{"compound": "h-BN", "system": "Al_B–Al_B, at the measured lattice, charge +1, spin 1/2, about C2 symmetry, nucleus: B with 3 N at 1.43 to 1.47 Å, 3.89 Å from the atom with the most spin, mean of 2 alike", "method": "r2SCAN on HSE06 geometries", "C_Q(¹¹B) [MHz]": 3.72, "∫(ρ↑ − ρ↓) dV over the atom's Voronoi cell [electrons]": 0.005}